wet-etch reaction in which aqueous H₂F₃⁻ breaks the Si-Si bond of silicon modeled as a Si(SiH₃)₂(OH)-SiH₃ cluster, 3 additional explicit water molecules, 1 M etchant, associative mechanism by PBE0-D3(BJ)/SMD//B3LYP-D4 (remark: this method missed its lab check) -> G(reactant complex) − G(separated reactants) at 25 °C 14.5 kJ/mol, relative Gibbs free energy of TS1 (Si-F bond forming and 2 H transfers, 25 °C, separated reactants set to zero) 61.3 kJ/mol, ΔG of the first intermediate (adduct) vs. separated reactants at 25 °C 51.2 kJ/mol, G_TS2 − ΣG(isolated reactants) at 25 °C (cleavage of the Si–Si bond and transfer of H) 83.3 kJ/mol, free energy of intermediate 2, with the bond cleaved and a new group on the centre, relative to the isolated reactants at 25 °C 72.7 kJ/mol, Gibbs free energy change from the separated reactants to the product complex at 25 °C -51.9 kJ/mol
amorphous In-Ga-O with In:Ga = 1:1, O atom (neighbours Ga at 1.83 Å (which has 4 O), In at 2.05 Å (5 O), In at 2.19 Å (6 O); 2.9 Å from the defect) at an O vacancy (charge 0; the missing O was bonded to 3 In; nearest metals In at 1.7 Å, In at 1.9 Å, In at 2.6 Å, Ga at 3.4 Å and Ga at 3.5 Å) by HSE06 on r2SCAN geometries (remark: such values missed their lab check; a learned potential made the glass) -> ¹⁷O quadrupolar coupling constant C_Q 4.91 MHz, quadrupolar asymmetry 0.52
gas-phase reaction MoHF5 → MoF5 + H by CCSD(T)//PBE0-D3(BJ) (remark: not checked against measurements) -> bond dissociation enthalpy (BDE) at 298 K 122.3 kJ/mol
reaction Mo(C6H6)* + O* → Mo* + cyclo[CH(O)CHCHCHCHCH]* on Mo(110) by harmonic transition-state theory on r2SCAN+rVV10//rev-vdW-DF2 (remark: the same calculation in rev-vdW-DF2 missed its lab check on barriers; only an estimate, as no saddle converged) -> log10 k_fwd (s⁻¹ per site, unit coverages) at 200 °C -9.1, log10 k_fwd (s⁻¹ per site, unit coverages) at 300 °C -5.3, log10 k_fwd (s⁻¹ per site, unit coverages) at 400 °C -2.6, 300 °C reverse rate constant per site at unit coverages, log10(k/s⁻¹) 12.6
SrAu₂ (Imma), r2SCAN-optimized geometry with lattice parameters a < b < c by DFT-HSE06 -> specific Sharvin conductance, (111) plane 0.420 ×10¹⁵ S/m²
CoI₂/CoSi₂(111) (Si-terminated) by optB88-vdW//rev-vdW-DF2 (remark: the same calculation in rev-vdW-DF2 missed its lab check on binding energies) -> ΔG_ads (harmonic approximation, 200 °C, 10 Pa) -2.39 eV, ΔG_ads (harmonic approximation, 300 °C, 10 Pa) -2.11 eV, ΔG_ads (harmonic approximation, 400 °C, 10 Pa) -1.83 eV
reaction 3 Mo(C6H6)2(g) + 2 SiH3Cl(g) → Mo3Si(s) + 6 C6H6(g) + SiCl2(g) + 3 H2(g) by ωB97M-V with measured sublimation enthalpies and rev-vdW-DF2's formation energy of the solid (remark: this method missed its lab check) -> reaction enthalpy at 298 K -6.51 eV
gas-phase reaction Bi(NEt2)3 + H2O → Bi(NEt2)2(OH) + HNEt2 by ωB97M(2)//PBE0-D3(BJ) (remark: not checked against measurements) -> enthalpy change of the reaction at 298 K -28.1 kJ/mol
an adatom of O on free-standing monolayer BiOCl by r2SCAN+rVV10 + SOC (remark: the same atoms are lower as another defect; a charge between them is left out, and may be lower; such values missed their lab check) -> transition level (0/+2) above Ev 0.61 eV, transition level (0/+2) below Ec 2.24 eV, ε(+2/0) − E_vac -7.13 eV
reduced-density amorphous InGaZnO₄ (ρ = 5.24 g cm⁻³), O atom (bonded to 1 In and 2 Ga at 1.82 to 2.15 Å), undefected host, quenched structure no. 6 by DFT-r2SCAN (remark: such values missed their lab check; a learned potential made the glass) -> ¹⁷O quadrupolar coupling constant C_Q 5.52 MHz, quadrupolar asymmetry 0.30
non-crystalline In–Ga–Zn oxide with [In]:[Ga]:[Zn] = 3:1:1, Zn atom (bonded to 4 O; 2.66 Å from the defect) at interstitial H (charge -1; as a hydroxyl; nearest metals In at 2.5 Å, Zn at 2.7 Å, In at 2.7 Å, In at 2.8 Å and Zn at 3.1 Å) by HSE06 on r2SCAN geometries (remark: such values missed their lab check; a learned potential made the glass; it may ionize in a larger cell; metals trap two of the electrons, and in HSE06 such forms are almost never as stable as charge +1) -> ⁶⁷Zn NMR quadrupolar coupling parameter C_Q 21.6 MHz
K + Cu system (two neutral atoms in free space), lowest-lying electronic state obtained by scalar-relativistic r2SCAN -> E_HOMO at R = 0.5 Å -3.35 eV, E_HOMO at R = 0.6 Å -2.68 eV, E_HOMO at R = 0.7 Å -3.46 eV, E_HOMO at R = 0.8 Å -3.92 eV, E_HOMO at R = 0.9 Å -3.94 eV, E_HOMO at R = 1 Å -3.83 eV
wurtzite AlN (P63mc), B on Al's site next to C on N's site, charge -1, atom: B with 1 C at 1.63 Å and 3 N at 1.69 to 1.74 Å, part of the defect by DFT-r2SCAN -> QTAIM atomic charge of B in the ground state 2.01 e
gaseous CH3CH2SCH2 by ωB97M-V//ωB97X-D3(BJ) (remark: not checked against measurements) -> adiabatic electron affinity EA_ad 0.57 eV
a-SiO₂ (4.1 OH/nm²), reaction O-[C3H9Si]* + HfI4 → O-HfI3* + [C3H9Si]I at a full inhibitor layer of (dimethylamino)trimethylsilane (bound by SiMe3(NMe2) + H* → SiC3H9* + C2H7N; 2.8 per nm²), less one molecule per cell,, A = 1.45 nm², P = 10 Pa by transition-state theory on HSE06-D3(BJ)//r2SCAN+rVV10 (remark: not checked against measurements; an unconfirmed saddle; one patch of a glass that a learned potential made; the slab has a lower form; with estimated vibrations) -> log10(k/s⁻¹) from the adsorbed state at 250 °C -9.6
insertion WOCl₄(g) + SiCl₂(g) → WO(SiCl₃)Cl₃(g) by ωB97X-D3(BJ) -> distance between the W and Cl atoms of the reacting bond in the first reactant 2.28 angstrom, MBO of the reacting W–Cl bond in reactant 1 1.10, Hirshfeld partial charge on the W atom of the first reactant 0.69 e
wurtzite GaN (P6₃mc), point defect Nᵢ, 0 charge state, S = 1/2, symmetry close to Cs by r2SCAN on HSE06 geometries -> total gallium spin population 0.07 electrons, total nitrogen spin population 0.93 electrons
β-Si₃N₄(0001) with NH₂ and NH coverages of 6.0 and 6.0 nm⁻², band of the antisymmetric N-H stretch of weakly hydrogen-bonded NH2 bonded to Si (one mode per cell) at the reacting site after the step N-H* + SiMe3Cl → N-SiMe3* + HCl, A_cell = 1.5 nm² by DFT-PBEsol (remark: not checked against measurements; the product may have lower forms) -> IR intensity per cell with the field normal to the surface 22 km/mol
aqueous cleavage of the Si-N bond of SiCl(OH)2-NHSiH3 (a cluster model of nitride with leftover Cl) by F⁻, 3 additional explicit water molecules, 1 M etchant, associative mechanism by r2SCAN-D4/SMD//B3LYP-D4 (remark: this method missed its lab check; the change with temperature is unreliable; a lower path may exist; ωB97M-V's Si-N barriers are far below those from measured etch rates) -> log10 of the per-bond transition state theory rate in s⁻¹ at 80 °C in 1 M etchant 1.8
Ni(111) with adsorbed CHCHCHC by rev-vdW-DF2 (remark: this method missed its lab check) -> formation energy referenced to gas-phase CH₄ and H₂ 4.31 eV
gaseous GeBrI3⁻, doublet, anion of: bromotriiodogermane by ωB97X-D3(BJ) -> d(Ge–Br) 2.382 angstrom, shortest Ge–I bond length (central atom to ligand) 2.652 angstrom, longest center-to-ligand Ge–I distance 2.666 angstrom, Br–Ge–I angle 103 °, narrowest I–Ge–I angle 114 °, widest I–Ge–I angle 116 °
gaseous SiCl3(OPh), name: trichloro(phenoxy)silane by PBE0-D3(BJ)//ωB97X-D3(BJ) (remark: not checked against measurements) -> vertical ionization potential 9.03 eV, adiabatic IE 8.44 eV, adiabatic electron affinity EA_ad 0.64 eV, vertical detachment energy (VDE) of the anion 2.76 eV
HF adsorbed on Ni-terminated δ-Ni₂Si(100) (axes b < a < c) by RPBE//rev-vdW-DF2 (remark: the same calculation in rev-vdW-DF2 missed its lab check) -> E_ads (negative if bound) -0.06 eV
2×1-reconstructed Si(100) slab with both atoms of every dimer singly Cl-terminated, surface Si atom (bonded to Cl and Si, and to 2 F of the adsorbate; 0.1 Å above the adsorbate-free surface's top heavy atom) beside reacted ClF3 (split into Cl (on Si) and 3 × F (on Si)), areal coverage of 0.85 per square nanometer by r2SCAN+rVV10 (remark: other products may be lower) -> d(Si–Cl) 2.02 angstrom, Si-Si bond distance 2.36 angstrom, Si–F bond length to the adsorbate 1.58 angstrom
Si + Re system (two neutral atoms in free space), lowest state identified, atoms colliding head-on, vs. initial relative kinetic energy by scalar-relativistic CCSD(T) (remark: not checked against measurements) -> minimum interatomic separation R_min in a collision at 300 eV 0.800 angstrom
reaction of aqueous HCl with Ga(OH)₂(H₂O)-OZn(OH)(H₂O)₂ (a model cluster for oxides of In, Ga, Zn or Sn, including IGZO and ITO) that breaks the Ga-O bond, 1 M pre-complexed etchant, +3 explicit H2O, new metal-ligand bond forms first by ωB97M-V/SMD//B3LYP-D4 (remark: this method missed its lab check; includes the metal's uptake of water; the metal may hold too few waters; forms with a further bridge, which can be much lower, were left out) -> relative electronic energy of the pre-reactive complex (separated reactants set to zero) -133.3 kJ/mol, ΔE_elec of TS1 (Ga-Cl formation) vs. separated reactants -108.3 kJ/mol, relative electronic energy of the intermediate with the bond uncleaved and a new ligand other than water at the metal center (separated reactants = 0) -118.6 kJ/mol, ΔE_elec of the Ga–O bond-breaking transition state TS2 vs. separated reactants -86.6 kJ/mol, electronic energy ΔE of the product complex referenced to the free reactants -97.4 kJ/mol
non-crystalline In–Ga–Zn oxide with [In]:[Ga]:[Zn] = 4:2:3, Ga atom (bonded to 4 O; 3.96 Å from the defect) at an O vacancy (charge +2; the missing O was bonded to 2 In, 1 Ga and 1 Zn; nearest metals Ga at 2.1 Å, In at 2.4 Å, In at 2.5 Å, Zn at 2.7 Å and In at 3.0 Å) by DFT-r2SCAN (remark: such values missed their lab check; a learned potential made the glass) -> C_Q(⁷¹Ga) 15.4 MHz, quadrupolar asymmetry 0.89
clean W(110), reaction Ru(dmbd)(CO)3 → Ru(dmbd)(CO)2* + CO* (dissociative adsorption; dmbd = 2,3-dimethylbutadiene), lateral cell area of 1.13 nm² by transition-state theory on rev-vdW-DF2//r2SCAN+rVV10 (remark: r2SCAN+rVV10 missed its lab check on barriers) -> log₁₀ of the first-order rate constant for reaction from the adsorbed state, in s⁻¹, at 100 °C 3.5, log₁₀ of the first-order rate constant for reaction from the adsorbed state, in s⁻¹, at 200 °C 5.5, log₁₀ of the first-order rate constant for reaction from the adsorbed state, in s⁻¹, at 300 °C 6.8, log₁₀ of the first-order rate constant for reaction from the adsorbed state, in s⁻¹, at 400 °C 7.7
atomic F adlayer on Al/Ni-terminated NiAl(110), lateral cell area: 0.94 nm² by rev-vdW-DF2 (remark: lies above a mixture of thinner and denser layers in rev-vdW-DF2) -> work function of the adsorbate-covered surface at 4.3 per nm² 5.21 eV, q_Bader per adsorbate (average, 4.3 nm⁻²) -0.94 e, work function of the adsorbate-covered surface at 6.4 per nm² 6.12 eV, q_Bader per adsorbate (average, 6.4 nm⁻²) -0.91 e, work function of the adsorbate-covered surface at 8.5 per nm² 5.46 eV, q_Bader per adsorbate (average, 8.5 nm⁻²) -0.93 e
clean Ru(0001), (cyclopentadienyl)tris(dimethylamido)hafnium adsorbed on a full inhibitor layer of C6H6 (bound by C6H6 → C6H6*; 2.5 per nm²), A = 1.57 nm², P = 10 Pa by transition-state theory on r2SCAN+rVV10 (remark: not checked against measurements; with estimated vibrations) -> log10 θeq of the intact molecule at 250 °C, neglecting reactions -8.2
Zr + Pt system (two neutral atoms in free space), zero of energy at infinitely separated atoms, lowest electronic state obtained by scalar-relativistic ωB97M-V (remark: not checked against measurements; lacks spin-orbit coupling, which matters here) -> pair interaction energy at an interatomic distance of 1.8 Å -0.057 eV, pair interaction energy at an interatomic distance of 2 Å -3.392 eV
a free-standing (001) film of 6 cation layers cut from polar orthorhombic (Pca21) ZrO2, polar axis c, with 1 NH3 taken up on each face per 27 Å² cell, faces named by its polarization as cut by one-shot HSE06 on r2SCAN+rVV10 orbitals and geometries (remark: not checked against measurements) -> bulk energy of the parent phase with respect to monoclinic P21/c bulk 62.4 meV per cation